Computed values

r2SCAN+D3(BJ) run on GeSnS3Se (Pm) finished: mean distance from the Ge site to its 6 nearest neighbours = 2.468 Å
rSCAN run on Sr6Pb2SO (Fm-3m) (remark: doubtful: the cell and its end members may not have kept one structure) finished: energy of mixing from Sr3PbO and Sr3PbS in the Pm-3m structure = -3.553 meV/atom
HSE06 run on In4Al3As2Sb5 (R3m) finished: volume = 31 Å³ per atom
PBEsol run on CsYSe2 (R3m) finished: volume = 31 Å³ per atom